{"compound": "a single Mn adatom on Pt(111) under 1.5% of biaxial compression", "method": "r2SCAN+rVV10", "adatom–Pt bond length (shortest) at the most stable site [Å]": 2.51, "adatom z coordinate at its ground-state site, with the clean surface's topmost atom at z = 0 [Å]": 1.97, "Bader charge at the most stable site [e]": 0.94, "magnitude of the adatom's Hirshfeld magnetic moment (spin only) at the lowest-energy site [μ_B]": 4.61, "hcp versus fcc hollow energy difference, hcp minus fcc [eV]": -0.012}